Calculations on gaseous Ga(CH2SiMe3)Cl2 (name: dichloro(trimethylsilylmethyl)gallium) with G0W0@ωB97X-D3(BJ)//ωB97X-D3(BJ) yield a binding energy of occupied level 1 counted down from the HOMO, degenerate levels counted once of 10.4 eV.
With G0W0@ωB97X-D3(BJ)//ωB97X-D3(BJ), we obtain for gaseous MgCl(NH2) (name: amidochloromagnesium) a binding energy of occupied level 1 counted down from the HOMO, degenerate levels counted once of 9.3 eV.
With G0W0@ωB97X-D3(BJ)//ωB97X-D3(BJ), we obtain for gaseous MnF (name: manganese monofluoride) (remark: not checked against measurements) a binding energy of occupied level 1 counted down from the HOMO, degenerate levels counted once of 8.1 eV, a binding energy of occupied level 2 counted down from the HOMO, degenerate levels counted once of 12.1 eV, a binding energy of occupied level 3 counted down from the HOMO, degenerate levels counted once of 12.3 eV, a binding energy of occupied level 4 counted down from the HOMO, degenerate levels counted once of 13.0 eV, a binding energy of occupied level 5 counted down from the HOMO, degenerate levels counted once of 13.8 eV and a binding energy of occupied level 6 counted down from the HOMO, degenerate levels counted once of 14.1 eV.
With G0W0@ωB97X-D3(BJ)//ωB97X-D3(BJ), we obtain for gaseous Ni(MeCp)(allyl) (name: (allyl)(methylcyclopentadienyl)nickel) (remark: not checked against measurements) a binding energy of occupied level 1 counted down from the HOMO, degenerate levels counted once of 6.9 eV, a binding energy of occupied level 2 counted down from the HOMO, degenerate levels counted once of 7.8 eV, a binding energy of occupied level 3 counted down from the HOMO, degenerate levels counted once of 8.1 eV, a binding energy of occupied level 4 counted down from the HOMO, degenerate levels counted once of 8.3 eV, a binding energy of occupied level 5 counted down from the HOMO, degenerate levels counted once of 9.1 eV and a binding energy of occupied level 6 counted down from the HOMO, degenerate levels counted once of 9.4 eV.
Calculations on gaseous Nb(NtBu)F (name: (tert-butylimido)fluoroniobium) with G0W0@ωB97X-D3(BJ)//ωB97X-D3(BJ) (remark: not checked against measurements) yield a binding energy of occupied level 1 counted down from the HOMO, degenerate levels counted once of 7.2 eV, a binding energy of occupied level 2 counted down from the HOMO, degenerate levels counted once of 7.4 eV, a binding energy of occupied level 3 counted down from the HOMO, degenerate levels counted once of 9.5 eV, a binding energy of occupied level 4 counted down from the HOMO, degenerate levels counted once of 9.7 eV, a binding energy of occupied level 5 counted down from the HOMO, degenerate levels counted once of 12.2 eV and a binding energy of occupied level 6 counted down from the HOMO, degenerate levels counted once of 12.3 eV.
Calculations on gaseous VPhCl3 (name: trichloro(phenyl)vanadium) with G0W0@ωB97X-D3(BJ)//ωB97X-D3(BJ) (remark: not checked against measurements) yield a binding energy of occupied level 1 counted down from the HOMO, degenerate levels counted once of 9.3 eV, a binding energy of occupied level 2 counted down from the HOMO, degenerate levels counted once of 9.7 eV, a binding energy of occupied level 3 counted down from the HOMO, degenerate levels counted once of 10.8 eV, a binding energy of occupied level 4 counted down from the HOMO, degenerate levels counted once of 11.4 eV, a binding energy of occupied level 5 counted down from the HOMO, degenerate levels counted once of 11.9 eV and a binding energy of occupied level 6 counted down from the HOMO, degenerate levels counted once of 12.0 eV.
With G0W0@ωB97X-D3(BJ)//ωB97X-D3(BJ), we obtain for gaseous SbCl3(OH2) (name: aquatrichloroantimony) a binding energy of occupied level 1 counted down from the HOMO, degenerate levels counted once of 10.4 eV.
Calculations on gaseous SbO2Br (name: bromodioxoantimony) with G0W0@ωB97X-D3(BJ)//ωB97X-D3(BJ) yield a binding energy of occupied level 1 counted down from the HOMO, degenerate levels counted once of 11.5 eV.